crystal & symmetry & method & result \\
\hline
Ca$_4$Rh$_2$CuZn & P$\bar{6}$m2 & r2SCAN+rVV10 & mean Bader charge (Ca) 1.07 e; mean Bader charge (Rh) -1.63 e; mean Bader charge (Cu) -0.63 e; mean Bader charge (Zn) -0.40 e \\
Na$_2$SrBe$_2$F$_8$ & R$\bar{3}$m & r²SCAN & mean Bader charge (Na) 0.92 e; mean Bader charge (Sr) 1.74 e; mean Bader charge (Be) 1.78 e; mean Bader charge (F) -0.89 e \\
Ta$_4$W$_3$Pt & Pmmm & r²SCAN & mean Bader charge (Ta) 0.92 e; mean Bader charge (W) -0.68 e; mean Bader charge (Pt) -1.65 e \\
CaLa$_2$NbO$_6$ & R$\bar{3}$ & r²SCAN & mean Bader charge (Ca) 1.55 e; mean Bader charge (La) 2.09 e; mean Bader charge (Nb) 2.51 e; mean Bader charge (O) -1.37 e \\
Sc$_4$Co$_3$ & R$\bar{3}$m & r²SCAN & mean Bader charge (Sc) 1.34 e; mean Bader charge (Co) -1.78 e \\
ZrIr$_2$Si$_2$ & P4/nmm & r²SCAN & mean Bader charge (Zr) 1.80 e; mean Bader charge (Ir) -2.35 e; mean Bader charge (Si) 1.45 e \\
Ti$_4$ZnBi$_2$ & I4/mcm & r²SCAN & mean Bader charge (Ti) 1.03 e; mean Bader charge (Zn) -1.49 e; mean Bader charge (Bi) -1.31 e \\
TlErMgBr$_6$ & P$\bar{3}$1c & r2SCAN+rVV10 & mean Bader charge (Tl) 0.73 e; mean Bader charge (Er) 2.04 e; mean Bader charge (Mg) 1.72 e; mean Bader charge (Br) -0.75 e \\